[r2SCAN] In3SbSe2 in I4/mmm, V_{Sb} (q = 0), 30-atom cell, from the pure elements: defect formation energy = 1.0 eV
[HSE06] Ag4SiGeS6 in Cm: enthalpy of formation = -0.4 eV per atom